Simulation summary

Crystal, Space group, System, Method, Remark, Result
amorphous Ga-Zn oxide (Ga:Zn = 1:1), -, "O atom (bonded to 2 Ga and 2 Zn at 1.87 to 2.26 Å), defect-free, quenched sample 2", LAK on r²SCAN geometries, such values missed their lab check; a learned potential made the glass, quadrupole coupling C_Q of ¹⁷O -3.92 MHz
diplatinum silicide (Pt2Si), "I4/mmm, tetragonal", native silicon interstitial (Si(i)), RPBE + dilute-defect thermodynamics, not checked against measurements, effective formation energy at low temperature (stoichiometric crystal) 2.80 eV
SiH2I2 + clean bixbyite Y2O3(111) system, -, "coverage 0.52 per nm², reacted: split into SiH2I (on O and Y) and I (on Y), 1 I-Si bond opened", HSE06-D3//r²SCAN+rVV10, not checked against measurements; other products may be lower, reactive adsorption energy from the gas (negative if exothermic) -4.72 eV
free-standing (10-10) film of 2 cation layers cut from hexagonal (P-3m1) La2O3, -, "Miller indices referred to a 3.9 × 3.9 × 6.1 Å cell, clean surface", HSE06 on r²SCAN+rVV10 geometries, not checked against measurements; it may have no barrier to the lower form; only metastable; the k-mesh can miss a band edge, ionisation energy (mean of both faces) 5.98 eV; electron affinity (mean of both faces) 1.91 eV; calculated band gap (counting any surface states) 4.07 eV
"tetragonal (P42/nmc) phase of ZrO2 doped with Al on 6.25% of cation sites, with 1.56% of the O sites vacant for charge compensation", -, "Zr30Al2O63 SQS supercell, one configuration, matched to the polar phase's (111) plane at +3% biaxial strain, own lowest-energy orientation", DFT-LDA, "not checked against measurements; the tetragonal cell is distorted, and is tetragonal only on average", mean optical permittivity 5.33
ordered In0.75Al0.25As, "P-43m, cubic", "aluminum-site tantalum (TaAl), ordered structure, atoms exchanged with the bulk elements", r²SCAN+rVV10 with HSE06 band edges, not checked against measurements, formation energy with Fermi level in mid gap 2.12 eV; most stable charge with Fermi level in mid gap 2 e
clean AlN(0001)-2×2 with Al adatoms, -, "reaction C3H8(g) → CH(CH3)2* + H* (dissociative adsorption; CH(CH3)2 goes to the Al rest atom and H to the Al adatom) at an adatom and the nearest rest atom (bare Al and bare Al), 1.00 nm² cell", RPBE//r²SCAN+rVV10, r2SCAN+rVV10 missed its lab check on barriers, activation barrier (from the adsorbed state) 1.63 eV; transition-state energy (relative to the separated reactants) 1.70 eV; reverse barrier 1.19 eV; overall barrier (largest rise from any state to a later one) 1.70 eV
"tetragonal (P42/nmc) phase of Hf0.5Zr0.5O2 doped with Ca on 6.25% of cation sites, with 3.12% of the O sites vacant for charge compensation", -, "fully relaxed Hf15Zr15Ca2O62 supercell, one special quasi-random structure", DFT-LDA, "not checked against measurements; the tetragonal cell is distorted, and is tetragonal only on average", shortest edge of the pseudocubic cell 5.051 Å; middle edge of the pseudocubic cell 5.056 Å; longest edge of the pseudocubic cell 5.090 Å
H2O uptake by the [GeF(OH)4]⁻ anion in aqueous solution yielding the [GeF(OH)5]²⁻ dianion and H⁺, -, -, ωB97M-V/SMD//B3LYP-D4 with no outer waters and a literature proton hydration energy, this method missed its lab check; the method's mean absolute error on like measurements is 4.1 log units, pKa at 25 °C 17.7; standard Gibbs energy of reaction at 25 °C 101.1 kJ/mol
Si(111):H with one H on every atop site, -, "band of the antisymmetric Hf-Cl stretch of Cl bonded to Hf (2 modes per cell) at the reacting site after the step Si-H* + HfCl4 → Si-HfCl3* + HCl, cell area 1.2 nm²", rev-vdW-DF2, the product may have lower forms, harmonic wavenumber (intensity-weighted mean) 388 cm-1
CH3NCHO/Cu(111), -, -, rev-vdW-DF2, this method missed its lab check, "formation energy (against CH4(g), NH3(g), H2O(g) and H2(g)) 2.23 eV"
amorphous Ga-Zn oxide (Ga:Zn = 1:2), -, "Ga atom (with a share of the trapped electrons; neighbours O at 1.82, 1.89 and 1.89 Å; nearest metal Ga at 2.52 Å; 1.57 Å from the defect) at an O vacancy (charge 0; the missing O was bonded to 2 Ga and 1 Zn; nearest metals Ga at 1.5 Å, Ga at 1.6 Å, Zn at 2.0 Å, Zn at 2.7 Å and Zn at 3.6 Å)", HSE06 ΔSCF on r²SCAN geometries, not checked against measurements; a learned potential made the glass, core-level Ga 2p binding-energy shift (relative to its element's mean in the defect-free film) -0.33 eV